Calculated properties

Compound; Case; Functional; Remark; W 4f7/2 binding energy (referenced to the Fermi level, calibrated to one measured line) [eV]; ΔBE(W 4f7/2) vs. the substrate peak [eV]
W(110) (clean surface); "surface W atom (bonded to 10 W, and to 2 C of the adsorbate; level with the adsorbate-free surface's top heavy atom) beside intact adsorbed (2,4-dimethylpentadienyl)(ethylcyclopentadienyl)ruthenium, surface coverage 0.88 nm⁻²"; RPBE ΔSCF on r2SCAN+rVV10 geometries; "its lab check passed, but had no case like this; partly dissociated, with a bond stretched by over 18%"; 31.08; -0.32